DFT results

VCr2AlB4 [No. 47]
functional: DFT-PBEsol
average DOS within approximately ±0.2 eV of the Fermi level: 0.371 states/eV per atom
shear modulus (VRH average): 209.9 GPa
VRH Young's modulus: 495.9 GPa
Voigt-Reuss-Hill Poisson ratio ν_VRH: 0.182
longitudinal wave velocity of the polycrystalline aggregate: 9.987 km s⁻¹
polycrystalline shear wave velocity: 6.229 km s⁻¹

Nb4Ga2GeC [No. 164]
functional: DFT (r2SCAN)
average DOS within approximately ±0.2 eV of the Fermi level: 0.512 states/eV per atom

Ti5Mo4Ir [P4/mmm]
functional: vdW-DF-C09
average DOS within approximately ±0.2 eV of the Fermi level: 1.286 states/eV per atom

Ag7Ga [Pmmm]
functional: hybrid DFT (HSE06)
average DOS within approximately ±0.2 eV of the Fermi level: 0.234 states/eV per atom

Sc3CuO [No. 63]
functional: OFR2
average DOS within approximately ±0.2 eV of the Fermi level: 0.856 states/eV per atom

ordered LuSe0.8S0.2 [No. 139]
functional: WC
average DOS within approximately ±0.2 eV of the Fermi level: 0.387 states/eV per atom

Ga3BN3P [No. 8]
functional: BEEF-vdW
average DOS within approximately ±0.2 eV of the Fermi level: 0.033 states/eV per atom

CaBi2NbO6 [No. 146]
functional: DFT (r2SCAN)
average DOS within approximately ±0.2 eV of the Fermi level: 0.211 states/eV per atom

Pt5NiPdSi2 [I-4m2], +1% biaxial strain in the (001) plane
functional: DFT-PBEsol
average DOS within approximately ±0.2 eV of the Fermi level: 0.676 states/eV per atom
E_strained − E_unstrained: 1.813 meV per atom
avg. in-plane stress (+ = tension): 1.850 GPa

W2InC [P63/mmc]
functional: DFT-PBEsol
average DOS within approximately ±0.2 eV of the Fermi level: 0.630 states/eV per atom

YNi3Si2 [No. 191], at the lattice parameters of YRh3Si2
functional: DFT (r2SCAN)
average DOS within approximately ±0.2 eV of the Fermi level: 0.669 states/eV per atom
max. atomic spin moment ms: 0.000 μB

V4AlB5 [No. 38], at 4.5 gigapascals
functional: LDA (VWN)
average DOS within approximately ±0.2 eV of the Fermi level: 0.463 states/eV per atom

TiTaIrCo5 [No. 25]
functional: hybrid DFT (HSE06)
average DOS within approximately ±0.2 eV of the Fermi level: 0.261 states/eV per atom

Zr4As3O [No. 65]
functional: DFT-PBEsol
average DOS within approximately ±0.2 eV of the Fermi level: 0.469 states/eV per atom

Fe3Ni4 [R3]
functional: DFT-PBEsol
average DOS within approximately ±0.2 eV of the Fermi level: 1.014 states/eV per atom
spin polarization near EF: -65.75 %
max. atomic spin moment ms: 2.590 μB

CoTi3Cu4 [P4mm]
functional: EV93
average DOS within approximately ±0.2 eV of the Fermi level: 1.041 states/eV per atom

SrPtPb [No. 187]
functional: DFT (r2SCAN)
average DOS within approximately ±0.2 eV of the Fermi level: 0.508 states/eV per atom
average Fermi velocity: 6.627 10⁵ m/s
total-energy difference E − E_P213: -8.05 meV per atom

La2Au6Tl [No. 164]
functional: HISS
average DOS within approximately ±0.2 eV of the Fermi level: 0.357 states/eV per atom

Cd4SnSTe4 [No. 166], at the lattice parameters of Pb4SnSTe4
functional: DFT-PBEsol
average DOS within approximately ±0.2 eV of the Fermi level: 0.200 states/eV per atom

WRh3 [No. 221]
functional: vdW-DF-cx
average DOS within approximately ±0.2 eV of the Fermi level: 0.746 states/eV per atom
average Fermi velocity: 3.878 10⁵ m/s
total-energy difference E − E_P63/mmc: 59.09 meV per atom

YPd5Al2 [No. 139]
functional: DFT (r2SCAN)
average DOS within approximately ±0.2 eV of the Fermi level: 0.250 states/eV per atom

B3N [No. 65]
functional: DFT (LDA)
average DOS within approximately ±0.2 eV of the Fermi level: 0.136 states/eV per atom

MgIr2Ga2 [No. 127], at 1.5 gigapascals
functional: OFR2
average DOS within approximately ±0.2 eV of the Fermi level: 0.244 states/eV per atom

CrSn2 [No. 180]
functional: DFT-PBEsol
average DOS within approximately ±0.2 eV of the Fermi level: 0.719 states/eV per atom
spin polarization near EF: 14.58 %
max. atomic spin moment ms: 2.494 μB